orthorhombic W₃MoS₆Se₂ (space group Imm2), biaxial ε∥ = +2%, (010) plane by B3LYP → calculated band gap 1.36 eV
orthorhombic Y₂GaAlN₄ (space group Pmm2) by DFT-PBE → lattice parameter a 3.537 Å, unit-cell edge length b 4.802 Å, lattice parameter c 6.530 Å, density ρ 4.950 g/cc, mean distance to the closest neighbouring atom 2.043 Å
trigonal In₃GaAl₂Sb₆ (space group P3m1) by DFT-PBEsol → lattice parameter a 4.469 Å, lattice parameter c 21.89 Å, density ρ 5.258 g/cc, mean distance to the closest neighbouring atom 2.704 Å, distance from aluminum to the closest atom in its first coordination shell 2.655 Å, distance from Al to its farthest first-shell neighbor 2.709 Å
orthorhombic ScPb₂NbO₆ (space group Amm2), biaxial ε∥ = +2%, (001) plane by LAK → average volume per atom 14.9 Å3/atom
HfRh3 (space group Pm-3m), at 20 GPa by DFT-PBEsol (remark: without LO-TO splitting) → highest phonon wavenumber at q = 0 (without LO–TO splitting) 251 cm⁻¹
tetragonal Cs₂Pb₂Cl₃Br₃ (space group P4̄m2), biaxial ε∥ = +3%, (001) plane by DFT-PBE → average volume per atom 42.6 Å3/atom
D019 Ti3Ga (space group P63/mmc) by DFT-PBEsol → ΔHf -0.36 eV atom⁻¹
Ruddlesden–Popper Sr3V2O7 (space group I4/mmm), -2% uniaxial strain along [001] by rSCAN → N(E) within ~0.4 eV of EF 0.312 states/eV per atom
tetragonal Li₂PbNb₂O₇ (space group I4/mmm) by DFT-r2SCAN → average volume per atom 11.8 Å3/atom
Ni (space group Im-3m), at 10 GPa by DFT-PBEsol → N(E) within ~0.2 eV of EF 1.739 states/eV per atom, average Fermi velocity 3.040 10⁵ m/s
trigonal SnZrWSe₆ (space group P3m1) by r2SCAN+rVV10 → N(E) within ~0.2 eV of EF 0.217 states/eV per atom
RbSnBr3 (space group Pm-3m), at 2 GPa by PET-OMat-S (machine-learned potential) (remark: without LO-TO splitting) → highest phonon wavenumber at q = 0 (without LO–TO splitting) 103 cm⁻¹